DFT results

Formula; Space group; Case; Method; Remark; Result
TiW2CN2; P3m1; -; r²SCAN+rVV10; -; formation energy from the elements -0.72 eV per atom
Mg7ZnGe4; P-43m; -; DFT-HSE06; -; calculated band-gap energy 0.00 eV
Cr5Al4Si; P4/mmm; -; SevenNet-0 (machine-learned potential); -; volume 12.9 Å^3/atom
Sr4Zn; Pm-3m; -; PET-OMat-S (machine-learned potential); without LO-TO splitting; highest phonon wavenumber at q = 0 (without LO–TO splitting) 147 cm⁻¹
Pd3Cu2Ge; Cmmm; -2% uniaxial strain along [010]; SOGGA; -; "electronic density of states near the Fermi level (within about 0.2 eV) 0.257 states/eV per atom; E_strained − E_unstrained 2.100 meV/atom; σ (uniaxial, tension positive) -2.540 GPa"
ScPd4InGa2; P4/mmm; -; DFT-HSE06; -; lowest zone-centre optic mode frequency (negative when imaginary) 64.25 cm⁻¹
TiTa2Mo5; I4/mmm; -; HISS+SOC; doubtful: the average over energy may be far from the value at the Fermi level itself, and can even change the other way; electronic density of states near the Fermi level (within about 0.2 eV) 0.677 states/eV per atom
Cd3ZnSeTe3; R3m; -2.25% biaxial strain in the (10-10) plane; DFT-HSE06; -; volume 31.3 Å^3/atom
Na2PdH6; Fm-3m; +3% uniaxial strain along [001], other dimensions held; DD-r²SCANH; -; calculated band-gap energy 5.11 eV
YSc2GaN4; Cmmm; -0.8% biaxial strain in the (001) plane; DFT-PBEsol; -; "E_strained − E_unstrained 1.993 meV/atom; ⟨σ_∥⟩ (tension positive) -3.228 GPa"
Si3C; P-3m1; -; DFT (LDA); -; lowest zone-centre optic mode frequency (negative when imaginary) 97.07 cm⁻¹
CuAl2-type AgIn2; -; -1.5% biaxial strain in the (110) plane; DFT-r2SCAN; -; strain along the (110) plane normal 2.292 %
Ru2Pt3Ag; P4/mmm; on the lattice of Ru2Ni3Ag; DFT-r2SCAN; without LO-TO splitting; highest phonon wavenumber at q = 0 (without LO–TO splitting) 306 cm⁻¹
HgZnSSe; R3m; -0.5% biaxial strain in the (0001) plane; DFT-r2SCAN; -; lowest zone-centre optic mode frequency (negative when imaginary) 18.44 cm⁻¹
InAl2As2Sb; P3m1; -; DFT-HSE06; -; calculated smallest valence-to-conduction band gap at the same k-point 0.974 eV
CaMg2AsP; P-3m1; 2 + 2 superlattice; PET-MAD-S 1.6 (machine-learned potential); -; "polycrystalline shear modulus in the Voigt-Reuss-Hill approximation 42.44 GPa; Young's modulus (Voigt–Reuss–Hill average) 100.7 GPa; elastic constant C11 115.8 GPa; elastic constant C12 31.50 GPa; elastic constant C13 24.44 GPa; elastic constant C33 93.29 GPa"